Simulation summary

Ag3S2Br2 [C2/m] by r2SCAN → real part of the dielectric function at 633 nm 2.7, ε″(633 nm) 1.3
Sr8CuZn2 [P-1] by r2SCAN → avg. Bader charge (Sr) 0.95 e, avg. Bader charge (Cu) -2.71 e, avg. Bader charge (Zn) -2.44 e
Y8IrGe3Te4 [R-3m] by r²SCAN+rVV10 → n(Y 4d) per atom summed over filled states 1.9, Y 4d-band center vs. E_F (occupied states) -2.69 eV, n(Ir 5d) per atom summed over filled states 8.3, Ir 5d-band center vs. E_F (occupied states) -2.61 eV, n(Ge 4s) per atom summed over filled states 1.4, Ge 4s-band center vs. E_F (occupied states) -8.06 eV
ordered CaIn0.75Ga0.25 [P4/mmm] by r2SCAN → reflection dip wavelength λ_dip 500 nm, reflectance R(λ_dip) 47 %